1. Ti3WO9 [C2]: r²SCAN+U theoretical bandgap 2.62 eV
2. Y9Hf10N20 [P-1]: r2SCAN density 9.30 g/cm3, E_compound − E_competing phases 61 meV/atom, cohesive energy (E_coh) 6.95 eV atom⁻¹, Fermi-level density of states 0.17 per eV per atom